formula	functional	remark	result
reaction of adsorbed MoO(NH)(OH) to form adsorbed MoO(H2O)N at the molybdenum/nitrogen-terminated (001) face of beta-phase Mo2N	harmonic transition-state theory on optB88-vdW//rev-vdW-DF2	the same calculation in rev-vdW-DF2 missed its lab check on barriers	log10 of the forward rate constant in s⁻¹ (200 °C) -3.5; log10 of the forward rate constant in s⁻¹ (300 °C) -0.5; log10 of the forward rate constant in s⁻¹ (400 °C) 1.6; log10 of the backward rate constant in s⁻¹ (300 °C) 7.6
Cl-transfer step from adsorbed RhCl(PF3) to the Rh(111) surface, RhCl(PF3)* → Rh(PF3)* + Cl*	harmonic transition-state theory on optB88-vdW//rev-vdW-DF2	the same calculation in rev-vdW-DF2 missed its lab check on barriers	log10 of the forward rate constant in s⁻¹ (200 °C) 8.6; log10 of the forward rate constant in s⁻¹ (300 °C) 9.3; log10 of the forward rate constant in s⁻¹ (400 °C) 9.8; log10 of the backward rate constant in s⁻¹ (300 °C, per site at unit coverages) 11.6